PET-OMAD-S (machine-learned potential) gives YSc2N3 (P-3m1) an elastic modulus C44 of 148.3 GPa. PBE+D3(BJ) predicts that O2SnZn (P4mm, tetragonal) (1 + 1 superlattice) has a ρ of 5.351 g/cc, a mean NN distance of 2.076 Å, an a of 3.888 Å, a lattice parameter c of 4.436 Å, a mean Sn–neighbor distance (4 nearest neighbors) of 2.238 Å and a mean Zn–neighbor distance (4 nearest neighbors) of 2.021 Å. DFT-r2SCAN gives a sheet of NbSe2 a DOS near EF (about ±0.2 eV) of 0.866 states/eV per atom. SevenNet-0 (machine-learned potential) gives BaSrNbTiO6 (P4/mmm) (2 + 2 superlattice) a ΔHf of -3.0 eV atom⁻¹.